Calculated properties

amorphous Ga-Zn-O with Ga:Zn = 1:2, O atom (of a hydroxyl; neighbours Zn at 2.00 Å (which has 4 O), Zn at 2.06 Å (4 O), Zn at 2.08 Å (4 O); H at 0.970 Å; 0.97 Å from the defect) at interstitial H (charge -1; as a hydroxyl; nearest metals Zn at 2.4 Å, Ga at 2.5 Å, Zn at 2.5 Å, Zn at 2.5 Å and Ga at 3.0 Å); LAK on r2SCAN geometries (remark: such values missed their lab check; a learned potential made the glass; metals trap two of the electrons, and in HSE06 such forms are almost never as stable as charge +1); C_Q (e²qQ/h) of ¹⁷O -6.61 MHz; η (EFG) 0.30
amorphous InGaZnO4 of low density (5.53 g/cm³), O atom (bonded to 3 In and 1 Ga; 2.68 Å from the defect) at an O vacancy (charge +2; the missing O was bonded to 2 In, 1 Ga and 1 Zn; nearest metals Ga at 2.2 Å, In at 2.3 Å, In at 2.6 Å, Zn at 3.7 Å and Zn at 3.7 Å); LAK on r2SCAN geometries (remark: such values missed their lab check; a learned potential made the glass; includes a lasting rearrangement of the glass); C_Q (e²qQ/h) of ¹⁷O -2.84 MHz
a-InGaZnO (In:Ga:Zn = 5:1:3), O atom (bonded to 2 In and 2 Zn at 1.99 to 2.17 Å), non-defective cell, melt-quench realization 1; HSE06 on r2SCAN geometries (remark: such values missed their lab check; a learned potential made the glass); C_Q (e²qQ/h) of ¹⁷O -4.30 MHz
a-InGaZnO (In:Ga:Zn = 2:1:1), O atom (bonded to 2 In and 2 Zn; 3.21 Å from the defect) at interstitial H (charge -1; as H on metal; nearest metals Zn at 1.7 Å, In at 2.0 Å, Ga at 2.7 Å, In at 3.2 Å and In at 3.3 Å); LAK on r2SCAN geometries (remark: such values missed their lab check; a learned potential made the glass; usually not the lowest form at this charge); C_Q (e²qQ/h) of ¹⁷O -1.73 MHz
a-InGaZnO (In:Ga:Zn = 4:1:1), O atom (bonded to 2 Ga and 1 Zn; 3.52 Å from the defect) at interstitial H (charge +1; as a hydroxyl; nearest metals In at 2.7 Å, In at 2.8 Å, In at 2.9 Å, In at 3.0 Å and In at 3.1 Å); HSE06 on r2SCAN geometries (remark: such values missed their lab check; a learned potential made the glass; includes a lasting rearrangement of the glass); C_Q (e²qQ/h) of ¹⁷O 5.61 MHz
amorphous In-Ga-Zn oxide (In:Ga:Zn = 3:1:1), O atom (bonded to 2 In, 1 Ga and 1 Zn at 1.86 to 2.24 Å), defect-free, quenched sample 2; LAK on r2SCAN geometries (remark: such values missed their lab check; a learned potential made the glass); C_Q (e²qQ/h) of ¹⁷O -2.23 MHz
amorphous Ga2O3, O atom (bonded to 3 Ga; 3.07 Å from the defect) at interstitial H (charge +1; as a hydroxyl; nearest metals Ga at 2.5 Å, Ga at 2.6 Å, Ga at 2.6 Å, Ga at 3.2 Å and Ga at 3.3 Å); LAK on r2SCAN geometries (remark: such values missed their lab check; a learned potential made the glass); C_Q (e²qQ/h) of ¹⁷O 4.76 MHz
amorphous In-Ga-Zn oxide (In:Ga:Zn = 2:1:2), O atom (bonded to 1 In, 1 Ga and 1 Zn; 3.30 Å from the defect) at an O vacancy holding two H (charge +2; as one H on metal and a hydroxyl; the missing O was bonded to 1 In, 1 Ga and 2 Zn; nearest metals Zn at 1.8 Å, Zn at 2.0 Å, Ga at 2.2 Å, In at 2.9 Å and Zn at 3.3 Å); r²SCAN (remark: such values missed their lab check; a learned potential made the glass); C_Q (e²qQ/h) of ¹⁷O 4.18 MHz; η (EFG) 0.68
a-InGaZnO (In:Ga:Zn = 2:2:1), O atom (bonded to 2 In and 1 Zn; 3.10 Å from the defect) at interstitial H (charge +1; as a hydroxyl; nearest metals Ga at 2.4 Å, In at 2.5 Å, Ga at 2.7 Å, Ga at 2.8 Å and In at 3.2 Å); HSE06 on r2SCAN geometries (remark: such values missed their lab check; a learned potential made the glass); C_Q (e²qQ/h) of ¹⁷O 5.88 MHz
amorphous In-Ga oxide (In:Ga = 1:2), O atom (bonded to 2 In and 2 Ga at 1.98 to 2.22 Å), defect-free, quenched sample 2; r2SCAN with semicore states (remark: such values missed their lab check; a learned potential made the glass); C_Q (e²qQ/h) of ¹⁷O -1.93 MHz
amorphous In-Ga-Zn oxide (In:Ga:Zn = 1:3:6), O atom (bonded to 1 In, 1 Ga and 1 Zn; 3.08 Å from the defect) at interstitial H (charge +1; as a hydroxyl; nearest metals Ga at 2.4 Å, In at 2.6 Å, In at 2.6 Å, Zn at 2.7 Å and Zn at 2.9 Å); HSE06 on r2SCAN geometries (remark: such values missed their lab check; a learned potential made the glass); C_Q (e²qQ/h) of ¹⁷O 5.31 MHz
amorphous Ga-Zn-O with Ga:Zn = 2:1, O atom (bonded to 2 Ga and 1 Zn; 2.33 Å from the defect) at an O vacancy (charge 0; the missing O was bonded to 3 Ga; nearest metals Ga at 1.4 Å, Ga at 1.6 Å, Ga at 2.3 Å, Zn at 3.2 Å and Ga at 3.3 Å); LAK on r2SCAN geometries (remark: such values missed their lab check; a learned potential made the glass); C_Q (e²qQ/h) of ¹⁷O -4.00 MHz